Simulation summary

zircon-type ScVO4 in I41/amd by HSE06 → BTE-calculated a-axis lattice thermal conductivity κL at room temperature at the HSE06 level 3.54 W/(m K), phononic thermal conductivity κph parallel to the crystallographic b axis at room temperature from the BTE at the HSE06 level 3.54 W/(m K), component of the lattice thermal conductivity tensor along c at room temperature (DFT-HSE06, BTE) 3.49 W/(m K), phonon mean free path at 50% cumulative lattice thermal conductivity at room temperature (BTE, HSE06) 2.6 nm, isotopically pure mean κL at room temperature (HSE06, BTE) 3.52 W/(m K), proportion of heat-carrying phonon scattering due to 4-phonon interactions at room temperature (Peierls-Boltzmann equation, HSE06 hybrid functional) 16.1 %
cristobalite-type BAsO4 by r²SCAN → shear modulus μ 47 GPa, Young modulus 110 GPa